First-principles data

SmPt2Si2 (P4/nmm), (101) surface; DFT (r2SCAN); γ_surf: 1.49 J m-2
NbRuSb (F-43m), (210) surface; r²SCAN+rVV10; γ_surf: 2.43 J m-2
Pt9Sc5Si7(20-21) slab (#174); DFT (r2SCAN); γ_surf: 1.68 J m-2